PET-OMat-S+D3(BJ) (machine-learned potential) predicts that LaSI in R-3m has an average volume per atom of 34.2 Å³ per atom.

GFN1-xTB (tight binding) predicts that AlIn3GaN5 in R3m (uniaxial strain ε = -2.25% along [11-20]) has an average volume per atom of 15.2 Å³ per atom.

HSE06 gives wolframite-type TaGaO4 ((001) plane strained biaxially by +2%) an average volume per atom of 10.8 Å³ per atom.

PET-OMat-S (machine-learned potential) gives CrPd3 in I4/mmm (at 5 GPa) an average volume per atom of 14.3 Å³ per atom.

r2SCAN gives AlInY2N4 in C2/m an average volume per atom of 12.5 Å³ per atom.

r2SCAN gives Ag6Ti2HfMg3 in Cmmm (uniaxial strain ε = -1% along [100]) an average volume per atom of 17.9 Å³ per atom.

PBEsol predicts that Y2Al3GaN6 in P4mm (at 5 GPa) has an average volume per atom of 10.8 Å³ per atom.

PBEsol predicts that CoPd4Al5 in P4/mmm has an average volume per atom of 13.6 Å³ per atom.